Computed values

Within r²SCAN+rVV10, Ba3Sc2Sb4 (#12) is found to have an electron DOS effective mass of 5.5 m_0, a 300 K effective density of conduction-band states N_C of 3.3e+20 cm^-3, an energy difference between the first and second conduction bands of 0.07 eV, an effective mass of holes of 0.57 m_0, a hole density-of-states effective mass of 1.0 m_0 and an effective valence band density of states (300 K) of 2.5e+19 cm^-3.

Within r²SCAN, Cs3BiV2O8 (#164) is found to have an electron DOS effective mass of 20 m_0, a 300 K effective density of conduction-band states N_C of 2.3e+21 cm^-3, an energy difference between the first and second conduction bands of 0.00 eV, an effective mass of holes of 6.9 m_0, a hole density-of-states effective mass of 8.6 m_0 and an effective valence band density of states (300 K) of 6.4e+20 cm^-3.

Al2GeCl8 (#12) was studied in r²SCAN+rVV10, where its electron DOS effective mass equals 1.5 m_0, its 300 K effective density of conduction-band states N_C equals 4.6e+19 cm^-3, its energy difference between the first and second conduction bands equals 0.29 eV, its effective mass of holes equals 4.6 m_0, its hole density-of-states effective mass equals 8.4 m_0 and its effective valence band density of states (300 K) equals 6.1e+20 cm^-3.

Within r²SCAN+rVV10, C11H10N4O (#41) is found to have an electron DOS effective mass of 4.4 m_0, a 300 K effective density of conduction-band states N_C of 2.3e+20 cm^-3, an energy difference between the first and second conduction bands of 0.00 eV, an effective mass of holes of 3.3 m_0, a hole density-of-states effective mass of 6.7 m_0 and an effective valence band density of states (300 K) of 4.4e+20 cm^-3.